Simulation summary

Crystal	Symmetry	Case	Functional	Result	expt.
hexagonal TiNbAlC	No. 187	(0001) plane strained biaxially by -1%	PBEsol	unit-cell parameter a 3.019 Å; cell parameter along the c axis 13.89 Å; crystal density 5.445 g/cm³; average nearest-neighbour interatomic distance 2.295 Å; minimum first-shell distance around Nb 2.167 Å; distance from niobium to the furthest atom in its first coordination sphere 2.167 Å	-
ice XI (dihydrogen monoxide)	-	-	LAK	calculated minimum vertical band gap 5.846 eV	H2O (ice, P63/mmc): optical gap 7.4 eV (ultraviolet absorption edge)